Simulation summary

Formula	Case	Functional	Remark	Activation energy from the adsorbed state [eV]	ΔE_TS (vs. separated reactants) [eV]	E_a,rev (from adsorbed products) [eV]
(101)-oriented alpha-cristobalite SiO2 with a silanol number of 4.9 OH/nm2 (all single silanols)	reaction O-Sc(C5H5)2* + H2O → O-Sc(C5H5)(OH)* + CpH (co-reactant's ligand exchange; following O-H* + ScCp3 → O-Sc(C5H5)2* + CpH; the grafted Sc is bonded to one O and one OH of the surface), cell area 1.63 nm²	HSE06-D3(BJ)//r2SCAN+rVV10	r2SCAN+rVV10 missed its lab check on barriers	1.10	-0.01	0.45